First-principles data

β-Si3N4 (P63/m), Si on N's site next to a vacancy of N, charge 0, on the N site with 3 Si at 1.73 Å and the N site with 3 Si at 1.73 to 1.74 Å, atom: N with 3 Si at 1.72 to 1.73 Å, 4.9 Å from the defect by r2SCAN ΔSCF (remark: such values missed their lab check) -> core-level N 1s binding-energy shift (relative to the same site in the perfect crystal) -0.14 eV, core-level N 1s binding-energy shift (relative to the mean over N's sites in the perfect crystal) -0.04 eV, initial-state part of the N 1s shift (relative to the same site in the perfect crystal) -0.17 eV, final-state (screening) part of the N 1s shift (relative to the same site in the perfect crystal) 0.03 eV
α-cristobalite SiO<sub>2</sub>(101) surface with 4.9 single silanol groups per nm², N atom (in C12H31MoN4; bonded to 2 C and Mo; N-C 1.45 Å, N-Mo 1.97 Å) of the adsorbed product of the step O-H* + Mo(NtBu)2(NMe2)2 → O-Mo(NtBu)(NHtBu)(NMe2)2*, coverage 0.61 per nm² by PBEsol ΔSCF on r2SCAN+rVV10 geometries (remark: not checked against measurements; the product may have lower forms) -> core-level N 1s binding-energy shift (relative to N bonded to 2 C and Mo in gaseous Mo(NtBu)2(NMe2)2) 0.28 eV